First-principles data

CrCu2S4, nanosheet | PBEsol | valence band maximum below the vacuum level 5.38 eV
GaAsS3Se (P1) | r²SCAN | theoretical maximum gap around the Fermi energy 1.742 eV | theoretical ε(lowest unoccupied) − ε(highest occupied) 1.742 eV
wolframite-type scandium niobate (P2/c), (110)-oriented surface, film 3.7 angstroms in thickness | GAM | EA 3.51 eV
WSSe (P-6m2) | r²SCAN+D3(BJ) | lattice parameter a 3.231 Å | c-axis length 12.74 Å